Crystal	Space group	Method	Remark	Energy of mixing from ZrGe2SiO8 and ZrHf2SiO8 in the Pmmm structure [meV/atom]
ZrHfGeSiO8	Pmmm	B3LYP	doubtful: it includes the strain energy of another functional's geometry	29.70